First-principles data

When a Ga atom (bonded to 4 O; 3.37 Å from the defect) at an O vacancy holding two H (charge 0; as two H on metals; the missing O was bonded to 2 Ga and 1 Zn; nearest metals Ga at 1.7 Å, Ga at 1.9 Å, Zn at 2.0 Å, Zn at 3.8 Å and In at 3.9 Å) in amorphous form of InGaZnO4 is calculated with r2SCAN (remark: such values missed their lab check; a learned potential made the glass), the quadrupole coupling C_Q of ⁷¹Ga is -8.5 MHz and the field-gradient asymmetry η is 0.48.

When LiNbO3 (R3c) (LiNbO3-type structure, in compression along [10-10], other stresses relaxed) is calculated with r2SCAN (remark: not checked against measurements; approximate; only a few wavevectors were tested), the true stress at the first instability (an elastic one) is 40.6 GPa and the engineering compressive strain at the first instability is 16.6 %.